{"formula": "tetragonal B2 Fe5 Si1 Ti2", "sg": "P4/mbm, tetragonal", "xc": "r2SCAN meta-GGA", "EFG V_zz (B) [×10²¹ V/m²]": -0.07, "B-site field-gradient asymmetry parameter": 0.92, "magnitude of the B quadrupole coupling constant [MHz]": 0.066, "max. NQR freq. (B) [MHz]": 0.037}